Simulation summary

DFT-r2SCAN run on BRh2Zn2 (space group P4/mbm) finished: rhodium electric field gradient (Vzz) = 10.8 ×10²¹ V/m², EFG asymmetry parameter η at the Rh site = 0.38, zinc electric field gradient (Vzz) = -7.39 ×10²¹ V/m², EFG asymmetry parameter η at the Zn site = 0.95, magnitude of the Zn quadrupole coupling constant = 21.8 MHz, maximum zinc nuclear quadrupole resonance (NQR) frequency = 5.81 MHz